DFT results

[r2SCAN+rVV10] ordered ZrSe₀.₅S₁.₅ [C2/m, #12], (201) face, top layer S, then S, Zr, S and Zr, from the bulk band edges: electron affinity χ = 5.68 eV